Calculated properties

At the ωB97M-V//PBE0-D3(BJ) level, gaseous MoCl5(NCMe) (NCMe: acetonitrile) shows a spin multiplicity of the lowest-energy spin state of 2.
At the r2SCAN+rVV10 level, the reaction O-H* + Ru(tmm)(CO)3 → O-Ru(CO)3(tmm·H)* (Ru(tmm)(CO)3 = tricarbonyl(trimethylenemethane)ruthenium) at a full inhibitor layer of benzoic acid (bound by PhCOOH + OH* → C7H5O2* + H2O; 0.7 per nm²) on methyl-functionalized amorphous SiO₂ (model of SiOCH) with 2.8 Si-CH₃/nm² and 1.4 OH/nm² (1.45 nm² cell) (remark: one patch of a glass that a learned potential made; the slab may have a lower form) shows a reacting H···C separation at the transition state of 1.49 Å, a reacting Ru···O separation at the transition state of 2.27 Å, a reacting O···H separation at the transition state of 1.14 Å and a reacting Ru···C separation at the transition state of 3.33 Å.
At the optB88-vdW//rev-vdW-DF2 level, the reaction SiH4* → SiH3* + H* on Si-terminated NbSi2(10-12) (remark: the same calculation in rev-vdW-DF2 missed its lab check) shows a reaction barrier measured from the adsorbed reactant of 0.05 eV and a transition-state energy relative to the gas-phase reactant of -0.64 eV.
According to PBEsol on r2SCAN geometries, interstitial Mo in amorphous HfAl₂O₅ (mean over cells' lowest sites) (remark: not checked against measurements; a learned potential made the glass) has an ε(+5/+3) − Ev of 1.79 eV and an ε(+3/+2) − Ev of 2.59 eV.
At the RPBE//r2SCAN+rVV10 level, I-covered Cu(100) at a coverage of 1.0 I atoms/nm², starting from the clean surface (1.01 nm² cell) (remark: r2SCAN+rVV10 missed its lab check on level shifts) shows a work function of 4.30 eV and a change in surface work function compared with the surface before modification of -0.04 eV.
According to rev-vdW-DF2//r2SCAN+rVV10, the reaction Hf(MeCp)2Me(OMe) → Hf(MeCp)2Me* + OMe* (Hf(MeCp)2Me(OMe) = methoxo(methyl)bis(methylcyclopentadienyl)hafnium) on Mo(110) (clean surface) (1.12 nm² cell) (remark: r2SCAN+rVV10 missed its lab check on barriers; a higher saddle may lie on the way; crowded by its periodic images) has an ETS − E(separated reactants) of -1.76 eV.
According to ωB97M-V/C-PCM//B3LYP-D4, the Si-Si cleavage step of SiGe etching by aqueous HF (modeled with the SiH₂(OH)-Si(SiH₃)₂GeH₃ cluster) (3 further explicit waters, etchant at 1 mol/L, associative path) (remark: this method missed its lab check; in ωB97M-V/SMD it lies below a neighboring minimum, so is no barrier from that side) has a ΔG(TS3, H transfer) vs. separated reactants at 25 °C of 49.1 kJ mol⁻¹.
According to harmonic transition-state theory on optB88-vdW//rev-vdW-DF2, the reaction CHCHCH* → C2H2* + CH* on Ni/Si-terminated NiSi(111) precovered with 13.0 Si per nm² (1.16 nm² cell) (remark: the same calculation in rev-vdW-DF2 missed its lab check on clean surfaces' barriers) has a log10(k1/s⁻¹), forward step, T = 200 °C of -4.3, a log10(k1/s⁻¹), forward step, T = 300 °C of -1.2, a log10(k1/s⁻¹), forward step, T = 400 °C of 0.9 and a log10(k_rev/s⁻¹) at 300 °C, per site at unit coverages of 1.2.
According to ωB97M-V//ωB97X-D3(BJ), the gas-phase reaction RuCp2 + SiF(OSiH3)3 → RuCpF + Si(OSiH3)3(cyclo[CHCHCHCHCH]) (second reactant: a molecular model of a fluoride; surface modeled: silica) (remark: not checked against measurements) has a TS enthalpy at 298 K relative to separated reactants (singlet pathway, step 2 of 2) of 231.6 kJ mol⁻¹.
According to r2SCAN, the wurtzite polymorph of AlN ((0001) film at 0% biaxial strain) (remark: not checked against measurements) has a piezoelectrically stiffened longitudinal sound velocity along the c axis of 11.20 km/s.
At the HSE06 level, substitutional silicon on the hafnium site next to the oxygen self-interstitial (Si_Hf–Oᵢ) in monoclinic hafnium oxide (charge +1, spin 1/2, about C1 symmetry, nucleus: O with 1 Si at 1.77 Å and 2 Hf at 2.08 to 2.18 Å, 2.28 Å from the atom with the most spin) shows an oxygen-17 hyperfine interaction tensor eigenvalue closest to zero of -1.63 MHz, an oxygen-17 hyperfine interaction tensor eigenvalue with the middle absolute value of -1.71 MHz, a ¹⁷O principal hyperfine coupling constant (largest in magnitude) of -45.6 MHz and a core-polarisation term of the isotropic ¹⁷O HFCC of 12.1 MHz.
At the PBE0-D3(BJ)//ωB97X-D3(BJ) level, the electron-induced breakup of a free Mg(OH) molecule into atomic magnesium, the OH⁺ cation and 2 outgoing electrons (remark: not checked against measurements) shows a thermodynamic threshold (T = 0 K) of 15.96 eV.
According to r2SCAN+rVV10, an α-In2Se3-type monolayer of Ga2S3 (at +2% biaxial strain, in a form with sixfold metals and the middle anion centred (AbCaB), on the polar form's lattice) (remark: not checked against measurements) has a relative energy with respect to the polar structure of 533.00 meV per 5-atom cell.
At the LDA on r2SCAN+rVV10 geometries level, a free-standing (101) film of 10 cation layers cut from rutile (P42/mnm) TiO2 (bare) (remark: not checked against measurements) shows a surface energy σ (mean of both faces) of 1.37 J m⁻² and a magnitude of the vacuum-level step across the film of 0.00 eV.
At the ωB97M-V//ωB97X-D3(BJ) level, the gas-phase dissociative electron attachment e⁻ + AlH2(NH2) → AlH2 + NH2⁻ (remark: not checked against measurements) shows a thermodynamic threshold (T = 0 K) of 4.06 eV.
According to PBE0-D3(BJ)//ωB97X-D3(BJ), the RhCl₂ + F⁺ + 2e⁻ channel in the electron ionization of gas-phase RhFCl₂ (remark: not checked against measurements) has a thermodynamic threshold (T = 0 K) of 20.28 eV.
At the r2SCAN+rVV10 level, the initially bare InP(110) surface at HBr coverage of 2.0 nm⁻² (1.47 nm² cell) (remark: from a provisional projection) shows an avg. ICOHP (In–P back bonds, intact), before modification, surface In binding 1 added Br of -4.89 eV and a post-modification mean ICOHP of surviving back bonds to P at surface In bonded to 1 added Br of -4.35 eV.
At the harmonic transition-state theory on rev-vdW-DF2 level, the surface reaction Al(CH₃CH(CH₂)CH₃)2Cl(ads) → Al(CH₃CH(CH₂)CH₃)Cl(ads) + CH₃CH(CH₂)CH₃(ads) on RuAl(100) with Al termination (remark: this method missed its lab check on barriers) shows a log10(k1/s⁻¹), forward step, T = 200 °C of 4.3, a log10(k1/s⁻¹), forward step, T = 300 °C of 5.8, a log10(k1/s⁻¹), forward step, T = 400 °C of 6.9, a log10(k_rev/s⁻¹) at 300 °C, per site at unit coverages of 7.7 and a log10 of the reactive uptake coefficient per gas-surface collision at T = 300 °C of 0.0.
According to rev-vdW-DF2, SiH₃I adsorbed on the Si-terminated (112) surface of tetragonal WSi₂ (remark: this method missed its lab check) has an adsorbate binding energy (negative = attractive) of -0.49 eV and a formation energy relative to SiH₄(g), HI(g) and H₂(g) of -1.15 eV.
At the r2SCAN-D4//ωB97X-D3(BJ) level, gaseous Ni(CO)2(NMe3) (name: dicarbonyl(trimethylamine)nickel) (remark: not checked against measurements; the double hybrid and the other functionals disagree) shows an IP_vert of 7.45 eV and an adiabatic ionization potential of 7.03 eV.
At the HSE06 on r2SCAN+rVV10 geometries level, AlN in the flat-layer P6_3/mmc-type hexagonal structure (planarity imposed), with Zn on 12.5% and Hf on 12.5% of cation sites (stress-free, one quasi-random Al36Zn6Hf6N48 cell) (remark: not checked against measurements) shows a valence band edge relative to the wurtzite VBM, with levels aligned at the anions of 0.92 eV and a ΔEc relative to wurtzite (anion-aligned) of 0.30 eV.
At the HSE06 level, missing oxygen atom in amorphous In-Ga-Zn oxide with In, Ga and Zn in the atomic ratio 1:2:1 (mean over 3 sites with 3 Ga around the O site) (remark: a learned potential made the glass; not checked against measurements) shows a smallest single-jump barrier for the vacancy to move, charge +2 of 0.58 eV.
At the ωB97M-V//ωB97X-D3(BJ) level, gaseous WOF4 (name: tetrafluorooxotungsten) shows a contribution of oxygen 2p atomic orbitals to the molecular orbital that loses an electron on vertical ionization of 67 %, a contribution of fluorine 2p atomic orbitals to the molecular orbital that loses an electron on vertical ionization of 24 %, a contribution of tungsten 5d atomic orbitals to the molecular orbital that loses an electron on vertical ionization of 8 % and a root-mean-square orbital radius r_rms of the electron removed by vertical ionization of 1.4 Å.
At the vdW-DF2 level, SiHMe3 adsorbed on Ru(0001), with a quarter layer of O in hcp hollows (2×2) (coverage 0.99 per nm², reacted: split into SiC3H9 (on O) and H (on Ru), 1 Si-H bond opened) (remark: not checked against measurements; other products may be lower) shows a reactive adsorption energy relative to the gas-phase molecule (negative = exothermic) of -1.32 eV.
According to HSE06, a zirconium vacancy (V_Zr) in HZO in Pc (net spin 1 μB at charge -1 and 0 μB at charge -2) (remark: the carrier changes its orbital on the way; the host also self-traps holes; such barriers missed their lab check, and real ones can be far lower) has a Marcus barrier for valence-band hole capture by the -2 charge state of 0.02 eV.
At the ωB97M-V//PBE0-D3(BJ) level, the gas-phase reaction SnH3(CF3) → SnH2 + CHF3 (remark: not checked against measurements) shows a one-step activation enthalpy at 298 K of 240.3 kJ mol⁻¹, a one-step Gibbs energy of the transition state relative to the reactants at 298 K and 1 bar of 237 kJ mol⁻¹, a one-step Gibbs energy of the transition state relative to the reactants at 500 K and 1 bar of 235 kJ mol⁻¹ and a one-step Gibbs energy of the transition state relative to the reactants at 700 K and 1 bar of 234 kJ mol⁻¹.
At the harmonic transition-state theory on optB88-vdW//rev-vdW-DF2 level, the elementary step cyclo[C(CHC)CHCHCHCH]* + O* -> cyclo[C(CHC)CCHCHCH]* + OH* on the Ir(111) surface (remark: the same calculation in rev-vdW-DF2 missed its lab check on barriers; the barrier may be too low, as DFT didn't follow the whole path) shows a lg(kf/s⁻¹) at 200 °C, site-normalised, unit coverages of -1.8, a lg(kf/s⁻¹) at 300 °C, site-normalised, unit coverages of 0.8, a lg(kf/s⁻¹) at 400 °C, site-normalised, unit coverages of 2.7 and a log10(k_rev/s⁻¹) at 300 °C, per site at unit coverages of 8.0.
According to r2SCAN, an O atom (bonded to 1 In, 1 Ga and 1 Zn; to 2 In, 1 Ga and 1 Zn without the defect; 2.88 Å from the defect) at an O vacancy holding one H (charge -1; as H on metal; the missing O was bonded to 2 In, 1 Ga and 1 Zn; nearest metals Zn at 1.6 Å, In at 2.0 Å, In at 2.7 Å, Ga at 3.3 Å and Zn at 3.4 Å) in underdense amorphous InGaZnO₄ of density 5.53 g/cm³ (remark: such values missed their lab check; a learned potential made the glass; metals trap two of the electrons, and in HSE06 such forms are almost never as stable as charge +1; includes a lasting rearrangement of the glass; the sign means little, as η is near 1) has a ¹⁷O quadrupolar coupling constant C_Q of 5.65 MHz and a η (EFG) of 0.96.
According to ωB97M-V//PBE0-D3(BJ), the gas-phase reaction Sn(NMe2)(OiPr)3 → Sn(OiPr)3 + NMe2 (remark: not checked against measurements) has a bond dissociation energy at 298 K (as an enthalpy) of 248.1 kJ mol⁻¹, a Gibbs free energy change of the reaction at 298 K and 1 bar of 192 kJ mol⁻¹, a Gibbs free energy change of the reaction at 500 K and 1 bar of 152 kJ mol⁻¹ and a Gibbs free energy change of the reaction at 700 K and 1 bar of 114 kJ mol⁻¹.
At the optB88-vdW//rev-vdW-DF2 level, CCC adsorbate on Al₃Ta(110), Al-terminated (remark: the same calculation in rev-vdW-DF2 missed its lab check) shows a formation energy relative to CH₄(g) and H₂(g) of 4.28 eV.
According to r2SCAN+rVV10, Ca-doped wurtzite ZnO with Ca on 8.33% of cation sites ((0001) film at +1% biaxial strain, one quasi-random Zn44Ca4O48 cell, single domain) has a piezoelectric tensor component e33 at fixed internal coordinates of -0.61 C/m2, an ion-relaxation contribution to e33 of 2.29 C/m2 and a clamped-ion elastic stiffness constant c33 of 276 GPa.
At the DD-r2SCAN level, a vacancy of O next to a vacancy of O in alpha-Al2O3 in R-3c (in its lowest form at each charge) (remark: not checked against measurements) shows a lowest principal value of the defect elastic dipole, q = +2, Fermi energy at the valence-band maximum (expansion positive) of -4.5 eV, a middle principal elastic dipole moment at charge +2, Fermi level at VBM (sign convention: positive expands the crystal) of 1.6 eV and a maximum eigenvalue of the elastic dipole tensor Pij for q = +2 and EF = E_VBM (positive = expansive) of 16.5 eV.